[r²SCAN+rVV10] Cd2 In1 Na1 Te4 (I4̄2m): density = 5.03 g/cm³, energy above competing phases = 27 meV/atom, cohesive energy = 2.65 eV/atom